First-principles data

crystal, case, theory, remark, harmonic wavenumber [cm-1]
(101) surface of α-cristobalite SiO₂ with 4.9 Q³ silanols/nm², "band of the twist of CH2 bonded to two C (the lower in wavenumber of 2 such; one mode per cell) at the reacting site after the step Ru(chd)(CO)3 → Ru(chd)(CO)2* + CO (chd = 1,3-cyclohexadiene), cell covering 1.6 square nanometres", rev-vdW-DF2, such values missed their lab check in r2SCAN+rVV10; the product may have lower forms, 1168